## a free-standing (11-20) film of 10 cation layers cut from wurtzite (P63mc) ZnO, with 1 × (O replaced by NH) on each face per 29 Å² cell
one-shot HSE06 on r2SCAN+rVV10 orbitals and geometries results
remark: not checked against measurements; sensitive to the arrangement of H; the k-mesh can miss a band edge
bulk-referenced electron affinity (average of the two surfaces): 3.89 eV

## the reaction CHCHC* → CHC* + CH* on Ru(10-15)
harmonic transition-state theory on r2SCAN+rVV10//rev-vdW-DF2 results
remark: the same calculation in rev-vdW-DF2 missed its lab check on barriers
log10(k_1/s⁻¹), forward step, T = 200 °C: -0.6
log10(k_1/s⁻¹), forward step, T = 300 °C: 1.8
log10(k_1/s⁻¹), forward step, T = 400 °C: 3.5
log₁₀(k_−1/s⁻¹), reverse step, per site with θ = 1 for each reacting adsorbate, T = 300 °C: -3.4

## gas-phase DEA reaction MoClBr3 + e⁻ → MoBr3 + Cl⁻
r2SCAN-D4//ωB97X-D3(BJ) results
remark: not checked against measurements
0 K thermochemical threshold energy: 0.13 eV

## amorphous In-Ga-Zn oxide (In:Ga:Zn = 1:1:4), Zn atom (bonded to 5 O; to 4 O without the defect; 3.61 Å from the defect) at interstitial H (charge -1; as a hydroxyl; nearest metals Ga at 2.5 Å, Zn at 2.7 Å, In at 2.8 Å, Ga at 3.4 Å and Zn at 3.6 Å)
r²SCAN results
remark: such values missed their lab check; a learned potential made the glass; metals trap two of the electrons, and in HSE06 such forms are almost never as stable as charge +1; includes a lasting rearrangement of the glass
⁶⁷Zn quadrupole coupling constant (C_Q): 27.4 MHz
η (EFG): 0.07

## Pd5 cluster on Cu(100), best structure from the search, no reaction with the substrate
RPBE results
remark: the same calculation in r2SCAN+rVV10 missed its lab check; a larger cell may hold a lower, longer shape; rests on an intact structure that is metastable against reacting with the surface; this method wrongly makes the bulk metal magnetic
energy per atom above the bulk-metal reference: 0.06 eV

## H-covered AlN(0001), reaction CH3(g) + H* → CH4(g) (abstraction by a radical) at a surface Al atom, H on three top atoms in four, 1.00 nm² cell
transition-state theory on ωB97M-V//r2SCAN+rVV10 results
remark: r2SCAN+rVV10 missed its lab check on barriers
log10(rate/s⁻¹) per free site from the gas at 1 Torr, 1100 °C: 4.5
log10(rate/s⁻¹) per free site from the gas at 1 Torr, 1350 °C: 4.4
log10(rate/s⁻¹) per free site from the gas at 1 Torr, 1600 °C: 4.3
log₁₀ of the first-order rate constant for reaction from the adsorbed state, in s⁻¹, at 1100 °C: 10.5
log₁₀ of the first-order rate constant for reaction from the adsorbed state, in s⁻¹, at 1350 °C: 10.8
log₁₀ of the first-order rate constant for reaction from the adsorbed state, in s⁻¹, at 1600 °C: 11.1

## orthorhombic SrCdGe (Pnma), structure optimized with r2SCAN, axes chosen so that c > a > b
LAK results
remark: its Fermi surface is small, so slight doping could change this greatly
average Fermi velocity: 3.27 ×10⁵ m/s

## In-Ga-Zn oxide (amorphous, 2:1:1 metal atomic ratio), H atom (neighbours Zn at 1.68 Å (which has 3 O), Ga at 1.70 Å (4 O); nearest O at 2.44 and 2.52 Å; H at 1.94 Å) at an O vacancy holding two H (charge +1; as two H on metals; the missing O was bonded to 1 In, 1 Ga and 1 Zn; nearest metals Zn at 1.7 Å, Ga at 2.0 Å, In at 2.3 Å, Ga at 2.8 Å and Zn at 3.6 Å)
r²SCAN results
remark: a learned potential made the glass; the structure isn't a minimum in HSE06; this form is never the stable one in HSE06
A_iso(¹H): 385 MHz
¹H HFCC (smallest-magnitude principal component): 381 MHz
¹H hyperfine interaction along the principal axis of second-strongest coupling: 383 MHz
¹H HFCC (largest-magnitude principal component): 393 MHz

## single N-for-O substitution in an amorphous oxide with cation composition In:Ga:Zn = 2:1:3, in place of an O atom that was bonded to two Zn (1.98, 2.08 Å) and two In (2.17, 2.22 Å)
DD-PBE0 results
remark: a learned potential made the glass; not checked against measurements, and a related check on crystals missed; a single hole may be bound too weakly; one site in one model
(+/0) donor level below the conduction band: 1.28 eV
(0/−) acceptor level below the conduction band: 1.05 eV
(+/0) donor level above the valence band: 1.75 eV
(0/−) acceptor level above the valence band: 1.98 eV

## scission of chemisorbed CH3CH(CH3)C(CH3)CH3 into adsorbed CH3C(CH3)C(CH3)CH3 and adsorbed H on CsCl-type RuSi(110) with Ru/Si termination
r2SCAN+rVV10//rev-vdW-DF2 results
remark: the same calculation in rev-vdW-DF2 missed its lab check
E_a from the adsorbed reactant: 0.38 eV

## a-SiCN:H with 39 at.% H (modeled as Si36N22C28H54), reaction Si-N + HBr → Si-Br + H-N of one molecule with one Si-N bond, at one 1.76 Å bond picked as typical, with the attacked Si bonded to 1 H, 1 N and 2 C, and the leaving N to 3 Si at angles of 106° and 117° to the bond, at the transition state
r2SCAN+rVV10 results
remark: the glass is a bond-switching model; the highest of 2 saddles
separation between the Si under attack and the departing N: 1.81 angstrom
distance between the attacked Si and the Br of the molecule: 3.19 angstrom
distance between the Br of the molecule and the transferred H: 1.52 angstrom
distance d(N–H) between the leaving and transferred atoms: 1.69 angstrom

## atomic chlorine adsorbed as a layer on Si/Ti-terminated Ti5Si3(0001), slab area 1.44 × 10⁻¹⁴ cm² per cell
optB88-vdW//rev-vdW-DF2 results
remark: not checked against measurements; the surface itself rearranges; its magnetic state may differ from rev-vdW-DF2's; the program warned about an electronic state
average formation energy per adsorbate at a coverage of 9.7 nm⁻², relative to gas-phase Cl2: -2.16 eV

## isolated neutral Co–Sn atom pair, lowest state found, referenced to the free atoms
scalar-relativistic Hartree-Fock results
remark: not checked against measurements
interaction energy at a separation of 2.2 Å: 0.675 eV

## interfacial Cl in the Rh(111)/Si3N4(0001) coincidence interface (beta polymorph of Si3N4), solute coverage 1 atom per 1.56 nm², 25:3 coincidence cell, 30° rotation, Si3N4 strained 2% and 2%
r²SCAN results
remark: this method missed its lab check; an idealized interface, with no sites tried inside the Si3N4; the host has moments that may be an artifact; may not be fully relaxed
ΔW_sep per solute atom (Rice-Wang), solute on the Rh fracture surface, negative for embrittlement: -2.67 eV
change in work of separation per unit area (solute on the Rh fracture surface): -0.27 J/m2

## H-covered Si(001)-2×1, strained by −3.0% in its plane, reaction Si2H6(g) + H* → SiH3* + SiH4(g) (exchange with a surface group; the molecule's Si atom gives one of its own H atoms to the leaving group, and takes the surface's) at a surface Si atom, 2.22 nm² cell
HSE06-D3(BJ)//r2SCAN+rVV10 results
remark: not checked against measurements
transition-state energy relative to the adsorbed state: 1.83 eV
transition state energy with respect to the isolated reactants: 1.34 eV
ΔE‡_rev (adsorbed products): 1.94 eV
overall reaction barrier, maximum energy rise from any state to a subsequent state, including product desorption: 1.83 eV

## OH⁻-mediated Si–Ge bond scission in the SiGe model cluster SiH2(OH)-Ge(SiH3)3 in water, 3 more waters included explicitly, 1 mol dm⁻³ etchant, proceeds directly with no adduct
LC-ωPBE-D3(BJ)/SMD//B3LYP-D4 results
remark: this method missed its lab check; ωB97M-V's barriers for Ge and SiGe are far above those from measured etch rates
overall free-energy barrier ΔG‡ (25 °C, largest climb from the reactants or any earlier minimum): 65.5 kJ mol⁻¹
log10 of the pseudo-first-order Eyring rate constant per bond in s⁻¹ at 25 °C and 1 mol/L etchant: 1.3